Compound	Space group	Functional	Result
BaSbI	Cmcm	r2SCAN+rVV10	closest Sb–Sb contact distance 3.17 Å; distance between the nearest barium and iodine atoms 3.49 Å
FrBiS$_{2}$	R-3m	r2SCAN+rVV10	distance between the nearest bismuth and sulfur atoms 2.86 Å; distance between the nearest francium and sulfur atoms 3.51 Å
Ca$_{6}$Pd$_{2}$N	P2$_{1}$/c	DFT-r2SCAN	distance between the nearest calcium and nitrogen atoms 2.39 Å; distance between the nearest calcium and palladium atoms 2.89 Å
Ca5MgAg6	Immm	DFT-r2SCAN	distance between the nearest magnesium and silver atoms 2.90 Å; distance between the nearest calcium and silver atoms 3.08 Å
La$_{3}$Co$_{2}$Ge$_{2}$	Immm	DFT-r2SCAN	closest Co–Co contact distance 2.25 Å; distance between the nearest cobalt and germanium atoms 2.47 Å; distance between the nearest lanthanum and cobalt atoms 2.97 Å; distance between the nearest lanthanum and germanium atoms 3.19 Å
Mg$_{3}$Pt$_{2}$	C2/m	DFT-r2SCAN	distance between the nearest magnesium and platinum atoms 2.64 Å; closest Mg–Mg contact distance 2.78 Å
SrRuZn$_{3}$	Pm-3m	DFT-r2SCAN	distance between the nearest ruthenium and zinc atoms 2.40 Å; distance between the nearest strontium and zinc atoms 3.39 Å
K$_{2}$CeSi$_{6}$O$_{15}$	C2/c	DFT-r2SCAN	distance between the nearest silicon and oxygen atoms 1.59 Å; distance between the nearest cerium and oxygen atoms 2.20 Å; distance between the nearest potassium and oxygen atoms 2.73 Å
ScMgRhAu	F-43m	DFT-r2SCAN	distance between the nearest magnesium and rhodium atoms 2.80 Å; distance between the nearest scandium and gold atoms 2.80 Å
CuTi$_{2}$O$_{2}$(PO$_{4}$)$_{2}$	P2$_{1}$/c	r2SCAN+U	distance between the nearest phosphorus and oxygen atoms 1.53 Å; distance between the nearest titanium and oxygen atoms 1.76 Å; distance between the nearest copper and oxygen atoms 1.96 Å
LaNiC$_{2}$	Cc	DFT-r2SCAN	closest C–C contact distance 1.36 Å; distance between the nearest nickel and carbon atoms 1.98 Å; distance between the nearest lanthanum and carbon atoms 2.77 Å
antiferroelectric KCN	-	DFT-r2SCAN	distance between the nearest carbon and nitrogen atoms 1.17 Å; distance between the nearest potassium and nitrogen atoms 2.85 Å
LaNiRuAs$_{2}$	P4/nmm	DFT-r2SCAN	distance between the nearest nickel and arsenic atoms 2.39 Å; distance between the nearest ruthenium and arsenic atoms 2.49 Å; distance between the nearest lanthanum and arsenic atoms 3.16 Å
Sc4SnN2S	P-6m2	DFT-r2SCAN	distance between the nearest scandium and nitrogen atoms 2.26 Å; distance between the nearest scandium and sulfur atoms 2.60 Å; distance between the nearest scandium and tin atoms 3.07 Å
C$_{21}$H$_{16}$FN	P-1	r2SCAN+rVV10	distance between the nearest carbon and hydrogen atoms 1.08 Å; distance between the nearest carbon and fluorine atoms 1.36 Å; closest C–C contact distance 1.37 Å; distance between the nearest carbon and nitrogen atoms 1.37 Å
BaPd4As3	P4/mmm	DFT-r2SCAN	distance between the nearest palladium and arsenic atoms 2.50 Å; distance between the nearest barium and arsenic atoms 3.48 Å